{"formula": "a-SiO2 with an OH site density of 4.1 sites/nm²", "case": "tricarbonyl(trimethylenemethane)ruthenium adsorbed on a full inhibitor layer of pivalic acid (bound by tBuCOOH + OH* → C5H9O2* + H2O; 2.8 per nm²), less one molecule per cell,, supercell area of 1.45 nm²", "xc": "transition-state theory on r²SCAN+rVV10", "remark": "not checked against measurements; one patch of a glass that a learned potential made; the slab has a lower form; with estimated vibrations", "Arrhenius activation energy of molecular desorption at 250 °C [eV]": 0.60, "log10(A_des / s⁻¹) for molecular desorption at 250 °C": 17.6, "common logarithm of k_des in s⁻¹ for the molecularly adsorbed species leaving intact at 150 °C": 10.3, "common logarithm of k_des in s⁻¹ for the molecularly adsorbed species leaving intact at 250 °C": 11.7, "common logarithm of k_des in s⁻¹ for the molecularly adsorbed species leaving intact at 350 °C": 12.7}
{"formula": "p(2×2)-reconstructed clean Si(100) with buckled dimers", "case": "one impact of a neutral 35 eV Ar atom, θ_i = 0° from the normal, aim point 0.1 Å off the topmost Si, impact parameter b = 0.10 Å (top Si) and 1.82 Å (Si, 1.4 Å deep), T_slab = 0 K, at peak projectile force F_max", "xc": "HSE06 on r²SCAN geometries", "remark": "not checked against measurements; one trajectory, not a mean", "PE vs. resting slab + distant projectile [eV]": 13.96}
{"formula": "pristine W(110)", "case": "reaction Hf(NMe2)4 → Hf(NMe2)3* + NMe2* (Hf(NMe2)4 = tetrakis(dimethylamido)hafnium) at a full inhibitor layer of pyridine (bound by pyridine → C5H4N* + ½ H2; 4.7 per nm²), less one molecule per cell,, supercell area of 1.48 nm²", "xc": "optB88-vdW//r²SCAN+rVV10", "remark": "not checked against measurements; the inhibitors move aside, over an unknown barrier", "apparent barrier (transition state vs. separated reactants) [eV]": 1.97, "energy barrier with respect to the adsorbed state [eV]": 3.01, "TS energy on the inhibited surface relative to that on the uninhibited surface, each at its best site [eV]": 4.93, "energy of the adsorbed products relative to the separated reactants [eV]": 0.63}
{"formula": "the first transition state in the aqueous cleavage of the Si-N bond of Si(NH2)2-NH in the ring Si(NH2)2NH(SiH2NH)2 (a cluster model of silicon nitride) by water (helped by H3PO4)", "case": "3 further explicit waters, etchant at 1 mol/L, associative path; at this point: Si-O forms", "xc": "B3LYP-D4/C-PCM", "interatomic distance r(Si-N) for the bond to the departing group [Å]": 1.714, "abs(ν_imag) [cm⁻¹]": 84, "silicon–oxygen separation along the forming bond [Å]": 2.297, "angle of the bond being formed to the leaving-group bond [deg]": 87}
{"formula": "reduced-density amorphous InGaZnO4 (ρ = 5.24 g cm⁻³)", "case": "Ga atom (bonded to 4 O at 1.79 to 1.89 Å), sample 8, generated by quenching, no defect introduced", "xc": "LAK on r²SCAN geometries", "remark": "such values missed their lab check; a learned potential made the glass", "C_Q (e²qQ/h) of ⁷¹Ga [MHz]": 18.4}
{"formula": "polar orthorhombic (Pca21) HfO2 with Ti on 9.38% of the cation sites", "case": "σ = 0, single SQS configuration, Hf29Ti3O64", "xc": "r²SCAN+rVV10", "remark": "not checked against measurements", "one third of the trace of the optical dielectric tensor": 4.93}
{"formula": "NiAl", "sg": "No. 221", "case": "unsupported (110) film with a thickness of 0.2 nm, made, 1-atomic-layer slab, [1-10] transport direction, 300 K", "xc": "PBEsol on rescaled r²SCAN geometries", "remark": "not checked against measurements", "Sharvin conductance per width G_Sh/W at a Fermi-level offset of -0.2 eV [G₀/nm]": 3.31, "Sharvin conductance per width G_Sh/W at a Fermi-level offset of -0.1 eV [G₀/nm]": 4.21, "Sharvin conductance per width G_Sh/W at a Fermi-level offset of +0.1 eV [G₀/nm]": 4.22, "Sharvin conductance per width G_Sh/W at a Fermi-level offset of +0.2 eV [G₀/nm]": 4.35}
{"formula": "the gas-phase reaction Ni(Me-amd)2 → NiH(Me-amd) + CH3NC(CH3)NCH2", "case": "Me-amd: N,N'-dimethylacetamidinate", "xc": "PBE0-D3(BJ)//ωB97M-V", "remark": "the same calculation in ωB97M-V missed its lab check on main-group barriers; the saddle lies below the separated products; a bond opens before this saddle, over an unknown barrier; the products need a change of spin", "enthalpy barrier at 298 K for one step [kJ/mol]": 140.0}
{"formula": "gaseous MoMeF4", "case": "name: tetrafluoro(methyl)molybdenum", "xc": "binary-encounter-Bethe (BEB) theory on Hartree-Fock orbitals with an ωB97M-V threshold", "remark": "not checked against measurements; Hartree-Fock's electronic state may differ from DFT's", "total electron ionization cross section at 70 eV [Å²]": 9.08, "total electron ionization cross section at 100 eV [Å²]": 9.74, "total electron ionization cross section at 200 eV [Å²]": 8.89, "total electron ionization cross section at 500 eV [Å²]": 5.84, "total electron ionization cross section at 1000 eV [Å²]": 3.71}
{"formula": "Ru(0001), with a quarter layer of O in hcp hollows (2×2)", "case": "N atom (in C6H18HfN3; bonded to 2 C and Hf; one of 2 alike) of the adsorbed product of the step Hf(NMe2)4 → Hf(NMe2)3* + NMe2*, coverage 0.99 per nm²", "xc": "PBEsol ΔSCF on r²SCAN+rVV10 geometries", "remark": "its lab check passed, but had no case like this; the product may have lower forms; the hole is probably overscreened in this small cell", "N 1s BE (vs. E_F, one-point calibration to experiment) [eV]": 397.88}
{"formula": "monoclinic ZrO2", "case": "Cl on the O site (ClO), charge +2, spin 1/2, on the O site with 3 Zr at a mean 2.09 Å, about C1 symmetry, nucleus: Zr with 6 O at 2.02 to 2.33 Å and 1 Cl at 2.45 Å, 2.33 Å from the atom with the most spin", "xc": "HSE06", "remark": "this charge is never the stable one; the sign means little, as η is near 1", "⁹¹Zr quadrupole coupling constant C_Q [MHz]": 29.1, "nuclear quadrupole coupling asymmetry η": 0.95}
{"formula": "the gas-phase dissociation CF3SF5 → SF5CF2 + F", "case": "parent molecule: trifluoromethylsulfur pentafluoride", "xc": "r²SCAN-D4//ωB97X-D3(BJ)", "remark": "not checked against measurements", "bond dissociation energy at 0 K [eV]": 5.10}
{"formula": "the reaction 31 Ni(tmeda)Cl2(g) + 12 SiCl4(g) + 55 H2(g) → Ni31Si12(s) + 31 tmeda(g) + 110 HCl(g)", "case": "tmeda: tetramethylethylenediamine", "xc": "CCSD(T) with measured sublimation enthalpies and rev-vdW-DF2's formation energy of the solid", "ΔH_298K for the reaction [eV]": 59.40}
{"formula": "ALD surface step NH3* + Cl* → NH2* + HCl* on the Ni-terminated δ-Ni2Si(100) slab (b < a < c convention)", "xc": "optB88-vdW//rev-vdW-DF2", "remark": "the same calculation in rev-vdW-DF2 missed its lab check", "activation barrier from reactants adsorbed at infinite separation [eV]": 1.39}
{"formula": "EI fragmentation pathway CuS + e⁻ → Cu⁺ + S + 2e⁻ (gas phase)", "xc": "PBE0-D3(BJ)//ωB97X-D3(BJ)", "remark": "not checked against measurements", "thermodynamic threshold energy at 0 K [eV]": 10.87}
{"formula": "LaF3(0001)", "case": "reaction La(NH3)* + NH3(g) → La(NH3)2* at a top La atom (originally bonded to 9 F), 1.33 nm² cell", "xc": "r²SCAN+rVV10", "remark": "not checked against measurements; a state may be metastable", "energy change on ligand uptake [eV]": -0.14}
{"formula": "interstitial N2 in a-InGaZnO with In:Ga:Zn = 2:1:2", "case": "at the edge of a void, where it stays intact as N2 at net charge 0, neither N attached to a metal, electron chemical potential at the CBM, N2 gas reservoir", "xc": "DD-PBE0", "remark": "a learned potential made the glass; not checked against measurements; without dispersion; one site in one model", "energy of formation for charge state 0 [eV]": 1.20}
{"formula": "gas-phase dissociative ionization e⁻ + HfF2(NMe2)2 → HfF(NMe2)2⁺ + F + 2 e⁻", "xc": "ωB97M-V//ωB97X-D3(BJ)", "remark": "not checked against measurements", "thermodynamic threshold energy at 0 K [eV]": 12.96}
{"formula": "Be and Si co-doped wurtzite AlN (16.7% and 16.7% of cation sites, respectively)", "case": "σ = 0, single SQS configuration, Al32Be8Si8N48", "xc": "PBEsol", "longitudinal bulk acoustic wave velocity along the c axis, open circuit [km s⁻¹]": 10.89}
{"formula": "bare Cu(100) surface", "case": "C atom (bonded to H, N and C, and to Cu of the surface; one of 2 alike) of intact adsorbed pyridine, surface coverage 0.99 nm⁻²", "xc": "PBEsol ΔSCF on r²SCAN+rVV10 geometries", "remark": "its lab check passed, but had no case like this", "C 1s BE (vs. E_F, one-point calibration to experiment) [eV]": 284.95}
{"formula": "the aqueous cleavage of the Si-Ge bond of SiH2(GeH3)-GeH3 (a cluster model of SiGe) by F⁻", "case": "3 further explicit waters, etchant at 1 mol/L, associative path", "xc": "LC-ωPBE-D3(BJ)/SMD//B3LYP-D4", "remark": "this method missed its lab check", "Gibbs energy ΔG of the post-reactive complex relative to the reactants at infinite separation (25 °C) [kJ/mol]": -4.7}
{"formula": "gas-phase protolysis Mo(CH2CHCH2)Cp(CO)2 + CH3OH → Mo(CH2CHCH2)(CH3O)(CO)2 + CpH", "xc": "transition-state theory with Eckart tunneling on PBE0-D3(BJ)//ωB97X-D3(BJ)", "remark": "the same calculation in ωB97M-V missed its lab check on rates; part of the path wasn't followed, so the barrier may be higher", "log10(k_∞/cm³ molecule⁻¹ s⁻¹) at 100 °C": -34.4, "log10(k_∞/cm³ molecule⁻¹ s⁻¹) at 200 °C": -30.2, "log10(k_∞/cm³ molecule⁻¹ s⁻¹) at 300 °C": -27.4, "log10(k_∞/cm³ molecule⁻¹ s⁻¹) at 400 °C": -25.4}
{"formula": "atomic N adsorbed on Si/Ti-terminated Ti5Si3(0001)", "xc": "RPBE//rev-vdW-DF2", "remark": "the same calculation in rev-vdW-DF2 missed its lab check; the program warned about an electronic state", "energy of formation from NH3(g) and H2(g) [eV]": -1.33}
{"formula": "a-TiO2 with an OH site density of 4.1 sites/nm²", "case": "reaction O-H* + Ti(NMe2)4 → O-Ti(NMe2)3* + HNMe2 (Ti(NMe2)4 = tetrakis(dimethylamido)titanium) at a full inhibitor layer of aniline (bound by aniline + OH* → C6H6N* + H2O; 2.7 per nm²), 1.46 nm² supercell, gas pressure 10 Pa", "xc": "transition-state theory on r²SCAN+rVV10", "remark": "not checked against measurements; a surface atom is drawn up, over an unknown barrier; one patch of a glass that a learned potential made; the top may be a constrained point on the way into the layer; with estimated vibrations", "log10 k_r (reverse reaction, k_r in s⁻¹) at 250 °C": 4.6}
{"formula": "the gas-phase dissociation GeCl2(thf) → GeCl(thf) + Cl", "case": "thf: tetrahydrofuran", "xc": "ωB97M-V//ωB97X-D3(BJ)", "remark": "not checked against measurements", "bond dissociation energy at 0 K [eV]": 4.17}
{"formula": "adsorption system of NH2 on hydroxylated HfO2(001) (monoclinic phase), 7.6 bridging OH nm^-2", "case": "associative (non-dissociative) adsorption at 0.95 nm⁻²", "xc": "HSE06-D3//r²SCAN+rVV10", "remark": "not checked against measurements", "ΔE_ads (negative means binding) [eV]": -0.90}
{"formula": "HfO2/InAs(001) stack (In-terminated substrate)", "case": "O atom (bonded to 4 Hf at 2.07 to 2.53 Å; 5.2 Å into the amorphous HfO2 from the interface) in a stack", "xc": "HSE06 ΔSCF", "remark": "atoms' shifts narrowly missed their lab check; one small model of the interface", "O 1s binding energy shift relative to the average inside the amorphous HfO2 [eV]": -0.43}
{"formula": "amorphous indium gallium zinc oxide with an atomic ratio of In:Ga:Zn = 1:3:6", "case": "O atom (bonded to 4 Zn; 3.03 Å from the defect) at an O vacancy holding two H (charge +2; as one H on metal and a hydroxyl; the missing O was bonded to 1 Ga and 3 Zn; nearest metals Ga at 1.7 Å, Zn at 2.0 Å, Zn at 2.1 Å, Zn at 2.4 Å and Ga at 3.3 Å)", "xc": "r²SCAN", "remark": "not checked against measurements; a learned potential made the glass; includes a lasting rearrangement of the glass; without the cell's charged background, about 0.2 eV higher per unit of positive charge; with the core hole its sign may differ", "O 1s BE shift (initial state only) vs. mean O BE of the defect-free film [eV]": 0.05, "initial-state ΔBE(O 1s) vs. the same atom without the defect [eV]": 0.26}
{"formula": "tetragonal SrTiO3", "sg": "I4/mcm", "case": "F on O's site, charge +1, on the O site with 2 Ti at 1.96 Å and 4 Sr at 2.67 to 2.85 Å, atom: O with 2 Ti at 1.81 to 2.02 Å and 4 Sr at 2.68 to 2.91 Å, 3.9 Å from the defect", "xc": "r²SCAN", "ground-state partial charge on oxygen from Bader analysis [e]": -1.26, "O Bader charge variation ΔQ with respect to the perfect lattice [e]": 0.05}
{"formula": "the reaction Ti(C6H6)2* → Ti(cyclo[CCHCHCHCHCH])(C6H6)* + H* on Si-terminated C54-TiSi2(111) precovered with 15.4 Si per nm²", "case": "1.82 nm² cell", "xc": "harmonic transition-state theory on r²SCAN+rVV10//rev-vdW-DF2", "remark": "the same calculation in rev-vdW-DF2 missed its lab check on clean surfaces' barriers; the barrier may be too high, as the path starts above the reactants' lowest state; the layer is metastable; the barrier may be too low, as DFT didn't follow the whole path", "log10 of the reaction probability per gas-surface collision at 300 °C": 0.0}
{"formula": "tungstenite (WS2)", "sg": "No. 194", "case": "S-site vacancy adjacent to an interstitial H atom (V_S–H_i), 2H polytype, at the measured lattice, charge +1, C3v symmetry, local vibrational mode: the highest of 2", "xc": "r²SCAN", "mode frequency (harmonic) [cm⁻¹]": 1108, "harmonic vibrational frequency of the deuterated defect (H → D) [cm⁻¹]": 786}
{"formula": "4H-SiC", "sg": "P63mc", "case": "N on C's site next to interstitial H, on the quasi-cubic site of C, net spin 1 μB at charge +1 and 0 μB at charge 0", "xc": "r²SCAN", "remark": "one charge is never the lowest (negative U); this method missed its lab check", "(+/0) CTL above the VBM [eV]": 0.10, "(+/0) CTL below the CBM [eV]": 2.51}